{"formula": "bare Ru(0001) surface", "case": "surface Ru atom (bonded to H and 9 Ru; level with the adsorbate-free surface's top heavy atom) beside intact adsorbed SiHMe3, coverage 0.99 per nm²", "xc": "RPBE ΔSCF on r²SCAN+rVV10 geometries", "remark": "its lab check passed, but had no case like this; at best metastable, as a reacted form is lower", "Ru 3d5/2 BE (vs. EF, one-point calibration to experiment) [eV]": 279.68, "Ru 3d5/2 binding energy shift relative to the substrate peak [eV]": -0.31}